compound & space group & functional & photon energy at which the direct absorption coefficient reaches 1 μm⁻¹ [eV] & calculated onset–gap separation (E_onset − E_gap) [eV] & photon energy at which the direct absorption coefficient reaches 10 μm⁻¹ [eV] & direct contribution to the absorption coefficient at 589 nm [per μm] & theoretical maximum power conversion efficiency of a 0.5 μm thick solar cell from direct absorption [%] \\
\hline
Sr3Ge2B6O16 & P-1, #2 & r²SCAN shifted to the HSE06 gap & 7.17 & 0.56 & 7.75 & 0.00 & 0.0 \\